First-principles data

GeSeO (space group P3$_1$) by SevenNet-0 (machine-learned potential) → energy of mixing from GeO2 and GeSe2 in the P3121 structure 118.6 meV/atom